Computed values

According to DFT-PBEsol, In4Sb3P [Cm, no. 8] (-1% uniaxial strain along [001]) has a lowest optical phonon at the zone centre (negative if imaginary) of 26.20 cm⁻¹.

At the HISS level, SrSb2HfO6 [R3, no. 146] (remark: doubtful) shows a lowest optical phonon at the zone centre (negative if imaginary) of 27.48 cm⁻¹.

According to DFT-HSE06, PtNiCu2 [P4/mmm, no. 123] has a lowest optical phonon at the zone centre (negative if imaginary) of 137.6 cm⁻¹.

At the PET-OMat-S (machine-learned potential) level, Al3GaScN5 [Imm2, no. 44] shows a lowest optical phonon at the zone centre (negative if imaginary) of 128.1 cm⁻¹.

At the DFT-HSE06 level, PtTa [Pmma, no. 51] (+1% uniaxial strain along [001]) shows a lowest optical phonon at the zone centre (negative if imaginary) of 48.83 cm⁻¹.

At the PET-OMat-S (machine-learned potential) level, PtTi3B4 [Pmmm, no. 47] shows a lowest optical phonon at the zone centre (negative if imaginary) of 134.9 cm⁻¹.

At the PET-OMat-S (machine-learned potential) level, Rb4KH5 [R-3m] shows a lowest optical phonon at the zone centre (negative if imaginary) of 32.09 cm⁻¹.

At the MACE-MPA-0 (machine-learned potential) level, AuNa2RbO2 [Pnnm, no. 58] shows a lowest optical phonon at the zone centre (negative if imaginary) of 39.81 cm⁻¹.

According to DFT-PBEsol, ZnMgCd4Se5Te [Cm, no. 8] (-1% biaxial strain in the (001) plane) has a lowest optical phonon at the zone centre (negative if imaginary) of 31.79 cm⁻¹.

At the DFT-PBEsol level, Cu2NiIr [P4mm, no. 99] shows a lowest optical phonon at the zone centre (negative if imaginary) of 115.1 cm⁻¹, a resistivity from phonons at 300 K (in the basal plane) of 13.30 μΩ cm, a resistivity from phonons at 300 K (along c) of 22.86 μΩ cm, an electron-phonon coupling constant λ of 0.333 and an electrons' mean free path at 300 K of 5.941 nm.

According to PET-OMat-S (machine-learned potential), B2 CoFe [Pm-3m] (-3% biaxial strain in the (111) plane) (remark: doubtful: this method may have relaxed the cell to another structure than the given one) has a lowest optical phonon at the zone centre (negative if imaginary) of 254.6 cm⁻¹.

According to DFT-r2SCAN, Zn2HgCdS4 [I-4, no. 82] has a lowest optical phonon at the zone centre (negative if imaginary) of 47.54 cm⁻¹.

At the DFT-r2SCAN level, BiAlPAs [Cc] shows a lowest optical phonon at the zone centre (negative if imaginary) of 48.70 cm⁻¹.

According to PET-OMat-S (machine-learned potential), VGeO4 [I-4, no. 82] (-3% uniaxial strain along [001]) has a lowest optical phonon at the zone centre (negative if imaginary) of 119.8 cm⁻¹.

According to DFT-PBEsol, AlGa3As3Sb [R3m, no. 160] has a lowest optical phonon at the zone centre (negative if imaginary) of 40.84 cm⁻¹.

At the PET-OMat-S (machine-learned potential) level, Pt4TaHf [Pmmm, no. 47] shows a lowest optical phonon at the zone centre (negative if imaginary) of 67.74 cm⁻¹.